Bi4Se4I3Br [Cm, monoclinic] by r²SCAN+D4 (remark: doubtful: it includes the strain energy of another functional's geometry) => mixing enthalpy with respect to P21/m BiSeI and P21/m BiSeBr 1.662 meV atom⁻¹